First-principles data

| Crystal | Symmetry | Case | Functional | Remark | Work function φ [eV] |
|---|---|---|---|---|---|
| In3CuAgAu(1 1 0) surface | C2/m | 4.7 Å film | r2SCAN+SOC | - | 4.3 |
| YZr3 | P63/mmc | (0001) surface, 7.8 Å film | mBEEF | - | 3.9 |
| PdLa2As(0 0 1) surface | Cmcm | 4.4 Å film | DFT-r2SCAN | - | 2.8 |
| MoW4Nb5(1 0 1) surface | P4/mmm | 9.4 Å film | DFT-PBEsol | - | 4.0 |
| GaNi3Mn | - | slab cut parallel to the (110) plane, about 8 Å thick (on the ordered crystal's own axes), with Pd for the outermost Ni | HISS | doubtful | 4.4 |
| Sn2Al3RhSc3(10-10) surface | P-62m | 6.0 Å film | optB86b-vdW | - | 4.0 |
| RuNiBaGe2(1 0 0) surface | I-4m2 | 6.1 Å film | HSE03 | doubtful | 3.3 |
| ZnAg4Ca5(1 1 0) surface | P4/mmm | 5.2 Å film | DFT-PBEsol | - | 2.7 |
| AgAs2(0 0 1) surface | P2_1/c | 3.9 Å film | mTASK | - | 4.9 |
| RuMoGe(11-20) surface | P-6m2 | 10.5 Å film | r2SCAN+D3(BJ)+SOC | - | 4.6 |
| Ni2GeSi(0 0 1) surface | P2_1/m | 11.3 Å film | DFT (LDA) | - | 4.4 |
| Al2Ga2Ca(1 0 0) surface | P4/nmm | 4.3 Å film | MGGAC | - | 4.0 |
| In2Pd4Ca(1 0 0) surface | P4_2/mnm | 7.8 Å film | optB88-vdW | - | 4.0 |
| Sn2AgPd2(10-10) surface | P-3m1 | 3.9 Å film | MS-B86bl | - | 4.3 |
| Pd4ScAs2(0 0 1) surface | P4_2/mnm | 10.0 Å film | DFT-r2SCAN | - | 4.6 |
| PtCo4Ir(10-10) surface | P-3m1 | 4.5 Å film | DFT-PBEsol | - | 5.0 |
| AlMoWTi(1 1 0) surface | F-43m | 8.8 Å film | DFT-PBEsol | - | 4.6 |
| GaMnB(1 0 0) surface | Cmmm | 8.4 Å film | DFT-r2SCAN | - | 4.4 |
| V4Cr2Mn3 | P-3m1 | (10-11) surface, 12.6 Å film | DFT-HSE06 | - | 3.8 |
| Hg2U(10-10) surface | P6/mmm | 8.8 Å film | DFT-r2SCAN | - | 4.3 |
| AlCa2Si | - | slab cut parallel to the (010) plane, about 11 Å thick (on the ordered crystal's own axes) | DFT (LDA) | - | 2.7 |
| ScTiIrNi | F-43m | (110) surface, 8.8 Å film | DFT-HSE06 | - | 3.8 |
| AuSrP(1 0 0) surface | I4_1md | 10.7 Å film | rev-vdW-DF2 | - | 3.6 |
| TaTi2Zr3N6(0 1 0) surface | C2/m | 4.7 Å film | DFT-PBEsol | - | 3.2 |
| Ru2Cr(10-10) surface | P6_3/mmc | 7.1 Å film | DFT (LDA) | - | 4.3 |
| MoTi(0 1 0) surface | Pmmn | 7.9 Å film | DFT-r2SCAN | - | 3.5 |
| Zr2PdZn2 | P4/mbm | (101) surface, 10.0 Å film | DFT-PBEsol | - | 3.7 |
| NbCs2Br2I4(1 1 0) surface | C2/m | 13.6 Å film | DFT-PBEsol | - | 3.8 |
| GaScY(1 0 0) surface | Pnma | 7.6 Å film | DFT-PBEsol | - | 3.9 |
| SnInZr(0 0 1) surface | Cmcm | 6.2 Å film | r2SCAN+SOC | - | 4.0 |
| Cr2ReO6(1 0 0) surface | P4_2/mnm | 9.0 Å film | r2SCAN+rVV10 | - | 5.8 |
| TcRb2Cl2Br4(1 0 1) surface | I4/mmm | 5.8 Å film | DFT-PBEsol | - | 5.1 |